Q: What does harmonic transition-state theory on r2SCAN+rVV10//rev-vdW-DF2 give for the elementary step AlH(CH3)2Cl* + * → AlH(CH3)2* + Cl* on θ-CuAl2(001) with Al termination (remark: the same calculation in rev-vdW-DF2 missed its lab check on barriers; an adsorbate has partly split)?
A: The log10 of the forward rate constant in s⁻¹ at 200 °C is 11.0, the log10 of the forward rate constant in s⁻¹ at 300 °C is 11.3 and the log10 of the forward rate constant in s⁻¹ at 400 °C is 11.4.

Task: estimate the harmonic transition-state theory on r2SCAN+rVV10//rev-vdW-DF2 result for TaBr2(a) + H(a) → TaBr(a) + HBr(a) on an ε-TaN(10-11) slab terminated by N atoms (remark: the same calculation in rev-vdW-DF2 missed its lab check on barriers; only an estimate, as no saddle converged).
Answer: log10 of the forward rate constant in s⁻¹ at 200 °C, per site at unit coverages -20.8, log10 of the forward rate constant in s⁻¹ at 300 °C, per site at unit coverages -14.6, log10 of the forward rate constant in s⁻¹ at 400 °C, per site at unit coverages -10.3 and log10 of the site-normalized backward rate constant in s⁻¹ at unit coverages, 300 °C 6.5

Q: What does ωB97M-V//ωB97X-D3(BJ) give for the splitting of a free C2HCl3 molecule into neutral CHClCCl and Cl fragments (parent molecule: trichloroethylene) (remark: not checked against measurements)?
A: The BDE at 0 K is 3.86 eV.

Task: estimate the DFT-LDA result for ZrO2 in space group Pca2₁ (No. 29) ((111) film at 0% biaxial strain) (remark: not checked against measurements).
Answer: a-axis lattice parameter 5.214 Å, b-axis lattice parameter 5.016 Å and lattice constant c 5.030 Å

Task: estimate the r2SCAN+rVV10 result for ZnO in the wurtzite structure with 4.17% of its O atoms removed without charge compensation (stress-free, Zn48O46 cell).
Answer: V/N_cation 22.93 Å³, axial ratio c/a 1.607 and average internal cell parameter u, in units of c 0.3830

Task: estimate the optB88-vdW//r2SCAN+rVV10 result for the reaction AlMe2(OiPr) → AlMe(OiPr)* + Me* (AlMe2(OiPr) = isopropoxodimethylaluminium) on pristine TiN(100) (1.16 nm² cell) (remark: not checked against measurements).
Answer: ΔEr for forming the adsorbed products from the non-interacting reactants -1.31 eV

Q: What does r2SCAN ΔSCF on r2SCAN+rVV10 geometries give for a surface F atom (bonded to Ti; level with the surface's top heavy atom; one of 6 alike) of fluorinated anatase TiO2(001), with 4.7 terminal F per nm² (remark: its lab check passed, but had no case like this; the real surface's full reconstruction is left out)?
A: The F 1s photoelectron peak position on a vacuum-referenced binding-energy scale calibrated with one experimental line is 690.61 eV.

Q: What does HSE06 on r2SCAN geometries give for a metal with a share of the trapped electrons at an O vacancy (charge 0) in low-density a-InGaZnO4 (ρ = 5.53 g/cm³) (remark: such values missed their lab check; a learned potential made the glass; some sites may ionize in a larger cell)?
A: The average absolute value of e²qQ/h (C_Q) for ⁶⁷Zn at 11 such sites occupied by zinc is 32.0 MHz, the min abs(C_Q) of ⁶⁷Zn over 11 sites where the atom is Zn is 8.1 MHz, the maximum magnitude of the ⁶⁷Zn quadrupolar coupling constant C_Q over 11 sites where that atom is Zn is 48.3 MHz, the site-to-site variation in the absolute ⁶⁷Zn quadrupole coupling constant C_Q (1σ, 11 zinc sites) is 14.6 MHz, the size of the quadrupole coupling C_Q of ⁶⁷Zn (mean over the 5 sites where it's bonded to 2 O) is 43.0 MHz and the size of the quadrupole coupling C_Q of ⁶⁷Zn (mean over the 6 sites where it's bonded to 3 O) is 22.7 MHz.

Q: What does LAK ΔSCF on r2SCAN geometries give for an Al atom (bonded to 5 O at 1.79 to 1.99 Å; 3.9 Å into the amorphous Al2O3 from the electrode's outer plane) in a stack of a-Al2O3 with W(110) top and bottom electrodes (remark: atoms' shifts narrowly missed their lab check; one small model of the interface; the stack has a lower, rebuilt form; the shift's zero is unsure by a few tenths of an eV; the frozen core made Al's shifts 12% off in test molecules)?
A: The Al 2p binding energy shift relative to the average in amorphous Al2O3 at 3 to 5.5 Å from the metal is -0.32 eV.

Q: What does r2SCAN + transition-state theory give for an O vacancy in amorphous In-Ga-Zn oxide (In:Ga:Zn = 4:1:1) (174-atom sample no. 6) (remark: a learned potential made the glass; not checked against measurements)?
A: The activation energy for defect diffusion (charge +2, 100–400 °C) is 0.78 eV and the log D0 (base 10, D0 in cm²/s) from the Arrhenius relation D = D0 exp(-Ea/kT), q = +2, 100 to 400 °C is -2.2.

Q: What does harmonic transition-state theory on r2SCAN+rVV10//rev-vdW-DF2 give for the reaction Ru(cyclo[CH2CHCHCHCHCH])(cymene)* → Ru(cymene)* + cyclo[CH2CHCHCHCHCH]* on Ru(0001) (cymene: p-cymene) (remark: the same calculation in rev-vdW-DF2 missed its lab check on barriers; the barrier may be far too high, as the path may not begin at the reactant's lowest pose; no saddle, as the path falls straight to the products)?
A: The log10 of the forward rate constant in s⁻¹ at 200 °C is -0.5, the log10 of the forward rate constant in s⁻¹ at 300 °C is 1.9, the log10 of the forward rate constant in s⁻¹ at 400 °C is 3.6 and the log10 of the site-normalized backward rate constant in s⁻¹ at unit coverages, 300 °C is -3.1.

Task: estimate the HSE06 hybrid DFT result for Sn on As's site in zinc-blende GaAs (F-43m) (in its lowest form at each charge).
Answer: principal value of the isotropic elastic dipole tensor, P, for q = -1 and EF = E_VBM (positive = expansive) 5.8 eV